Calculated properties

The reaction Ru(tmm)(CO)3 → Ru(tmm)(CO)2* + CO (Ru(tmm)(CO)3 = tricarbonyl(trimethylenemethane)ruthenium) at a full inhibitor layer of (dimethylamino)trimethylsilane (bound by SiMe3(NMe2) + H* → SiC3H9* + C2H7N; 2.8 per nm²), less one molecule per cell, on amorphous SiO₂ with 4.1×10¹⁴ OH/cm² (1.45 nm² cell) was studied in r2SCAN+rVV10 (remark: not checked against measurements; one patch of a glass that a learned potential made; the slab has a lower form), where its transition-state energy relative to the separated reactants equals 1.28 eV, its energy barrier with respect to the adsorbed state equals 1.94 eV, its ΔE‡ shift of the TS level by the inhibitor (inhibited − uninhibited, best site on each) equals 0.25 eV, its ΔE, separated reactants → adsorbed products equals 0.87 eV and its overall reaction energy, separated reactants to separated products equals 1.10 eV.
Within r2SCAN+rVV10, the reaction Ru(tmm)(CO)3 → Ru(tmm)(CO)3* (between the inhibitors; Ru(tmm)(CO)3 = tricarbonyl(trimethylenemethane)ruthenium) at a full inhibitor layer of ethanol (bound by EtOH → C2H5O* + ½ H2; 5.7 per nm²), less one molecule per cell, on bare Ru(0001) (1.57 nm² cell) (remark: not checked against measurements; the inhibitors move aside, over an unknown barrier; the top may be a constrained point on the way into the layer) is found to have a transition-state energy relative to the separated reactants of 0.12 eV and an energy barrier with respect to the adsorbed state of 0.54 eV.
Within optB88-vdW//r2SCAN+rVV10, the reaction O-H* + MoCl5 → O-MoCl4* + HCl at a full inhibitor layer of phenol (bound by phenol + OH* → C6H5O* + H2O; 3.6 per nm²) on amorphous Al₂O₃ with 7.2×10¹⁴ OH/cm² (1.11 nm² cell) (remark: not checked against measurements; from a constrained structure, not a true saddle; one patch of a glass that a learned potential made; the slab has a lower form) is found to have a transition-state energy relative to the separated reactants of 1.32 eV, an energy barrier with respect to the adsorbed state of 2.18 eV and a ΔE‡ shift of the TS level by the inhibitor (inhibited − uninhibited, best site on each) of 2.55 eV.
Within optB88-vdW//r2SCAN+rVV10, the reaction Mo(cht)(CO)3 → C10H7MoO3* + H* (by C-H scission, on the surface's metal atoms; Mo(cht)(CO)3 = tricarbonyl(cycloheptatriene)molybdenum) at a full inhibitor layer of butylphosphonic acid (bound by BuPO3H2 → PC4H10O3* + ½ H2; 5.6 per nm²), less one molecule per cell, on pristine TiN(100) (1.78 nm² cell) (remark: not checked against measurements; from a constrained structure, not a true saddle) is found to have a transition-state energy relative to the separated reactants of 3.75 eV and a ΔE‡ shift of the TS level by the inhibitor (inhibited − uninhibited, best site on each) of 4.20 eV.
Within rev-vdW-DF2//r2SCAN+rVV10, the reaction N-H* + WOCl4 → N-WOCl3* + HCl on a-Si₃N₄ with 4.3 NH₂/nm² and 4.3 NH/nm² (1.16 nm² cell) (remark: r2SCAN+rVV10 missed its lab check on barriers; its edge-sharing tetrahedra may be unusually reactive; one patch of a glass that a learned potential made; the saddle may be that of another motion; the slab has a lower form) is found to have a transition-state energy relative to the separated reactants of -0.48 eV.
The reaction O-H* + Ti(NMe2)4 → O-Ti(NMe2)3* + HNMe2 (Ti(NMe2)4 = tetrakis(dimethylamido)titanium) at a full inhibitor layer of bis(dimethylamino)dimethylsilane (bound by SiMe2(NMe2)2 + H* → SiC4H12N* + C2H7N; 2.0 per nm²) on amorphous TiO₂ with 4.1×10¹⁴ OH/cm² (1.46 nm² cell) was studied in optB88-vdW//r2SCAN+rVV10 (remark: not checked against measurements; one patch of a glass that a learned potential made), where its transition-state energy relative to the separated reactants equals -0.79 eV, its energy barrier with respect to the adsorbed state equals 0.37 eV, its ΔE, separated reactants → adsorbed products equals -0.98 eV and its overall reaction energy, separated reactants to separated products equals -1.13 eV.
The reaction O-H* + HfCp(NMe2)3 → O-Hf(C5H5)(NMe2)2* + HNMe2 (HfCp(NMe2)3 = (cyclopentadienyl)tris(dimethylamido)hafnium) at a full inhibitor layer of butanethiol (bound by BuSH + OH* → C4H9S* + H2O; 3.3 per nm²) on amorphous HfO₂ with 6.7×10¹⁴ OH/cm² (1.19 nm² cell) was studied in ωB97M-V//r2SCAN+rVV10 (remark: not checked against measurements; one patch of a glass that a learned potential made), where its transition-state energy relative to the separated reactants equals 0.71 eV, its energy barrier with respect to the adsorbed state equals 1.72 eV, its ΔE‡ shift of the TS level by the inhibitor (inhibited − uninhibited, best site on each) equals 2.52 eV, its ΔE, separated reactants → adsorbed products equals -0.31 eV and its overall reaction energy, separated reactants to separated products equals -0.23 eV.
The reaction [I]* + HfCp(NMe2)3 → NMe2* + [I]Hf(C5H5)(NMe2)2 (HfCp(NMe2)3 = (cyclopentadienyl)tris(dimethylamido)hafnium) at a full inhibitor layer of iodoethane (bound by EtI → C2H4* + I* + ½ H2; 2.7 per nm²) on clean W(110) (1.48 nm² cell) was studied in optB88-vdW//r2SCAN+rVV10 (remark: not checked against measurements), where its transition-state energy relative to the separated reactants equals 0.95 eV, its energy barrier with respect to the adsorbed state equals 1.87 eV, its ΔE, separated reactants → adsorbed products equals -0.37 eV and its overall reaction energy, separated reactants to separated products equals 0.21 eV.
Within ωB97M-V//r2SCAN+rVV10, the reaction Si2H6 → SiH2(SiH3)* + H* (opening one of the surface's Si-Ge bonds) on Si₀.₅Ge₀.₅(100)-(2×1) with the dangling bond of each dimer atom saturated by one Cl (1.22 nm² cell) (remark: r2SCAN+rVV10 missed its lab check on barriers; a lower path may exist; one random arrangement of the alloy) is found to have a transition-state energy relative to the separated reactants of 1.65 eV.
Within optB88-vdW//r2SCAN+rVV10, the reaction O-H* + SiMe3(NMe2) → O-SiMe3* + HNMe2 (SiMe3(NMe2) = (dimethylamino)trimethylsilane) on disordered RuO₂ layer on Ru(0001), with 3.8 OH per nm² (a model of ruthenium's native oxide) (1.57 nm² cell) (remark: r2SCAN+rVV10 missed its lab check on barriers; a structure isn't fully relaxed; its electronic state is in doubt; one patch of a glass that a learned potential made; other bonds change too) is found to have a transition-state energy relative to the separated reactants of -0.64 eV.
Within r2SCAN+rVV10, the reaction Ru(dmbd)(CO)3 → C9H9O3Ru* + H* (by C-H scission; Ru(dmbd)(CO)3 = tricarbonyl(2,3-dimethylbutadiene)ruthenium) on amorphous MoO₃ with an OH density of 4.1 nm⁻², as a model of native Mo oxide (1.46 nm² cell) (remark: this method missed its lab check on barriers; from a constrained structure, not a true saddle; one patch of a glass that a learned potential made) is found to have a transition-state energy relative to the separated reactants of 0.46 eV.
The reaction Mo(NtBu)2(NMe2)2 → Mo(NtBu)(NMe2)2* + NtBu* (Mo(NtBu)2(NMe2)2 = bis(tert-butylimido)bis(dimethylamido)molybdenum) at a full inhibitor layer of 3-hexyne (bound by hexyne → C6H9* + ½ H2; 3.3 per nm²), less one molecule per cell, on clean Mo(110) (1.54 nm² cell) was studied in r2SCAN+rVV10 (remark: not checked against measurements; a higher saddle may lie on the way; from a constrained structure, not a true saddle; the inhibitors move aside, over an unknown barrier), where its transition-state energy relative to the separated reactants equals 2.01 eV, its energy barrier with respect to the adsorbed state equals 2.94 eV and its ΔE‡ shift of the TS level by the inhibitor (inhibited − uninhibited, best site on each) equals 6.83 eV.
Within r2SCAN+rVV10, the reaction Si-CH3 + NH3 → Si-NH2 + CH4 of one molecule with one Si-CH3 bond in hydrogenated amorphous silicon carbonitride (SiCN:H) with 39% H (modelled as Si36N22C28H54) (mean over 3 typical bonds) (remark: barely checked against measurements; the glass is a bond-switching model; probably about 0.2 eV too low, to judge by coupled cluster on molecules) is found to have an energy of the transition state with respect to the separated reactants (free molecule and glass) of 2.17 eV.
Within r2SCAN on r2SCAN+rVV10 geometries, the reaction Si-C + H2O → Si-OH + H-C of one molecule with one Si-C bond in a-SiCN:H with 21 at.% H (modeled as Si₄₆N₃₂C₂₆H₂₈) (at one 1.92 Å bond picked for a low transition state, with the attacked Si bonded to 1 H, 1 N and 2 C, and the leaving C to 1 H and 3 Si at angles of 97°, 112° and 133° to the bond) (remark: barely checked against measurements; the glass is a bond-switching model; other bonds change too; this glass's gap and easiest reactions may be those of defects; probably about 0.2 eV too low, to judge by coupled cluster on molecules) is found to have an energy of the transition state with respect to the separated reactants (free molecule and glass) of 0.35 eV and a reaction barrier measured from the molecule's most stable state beside the bond of 0.66 eV.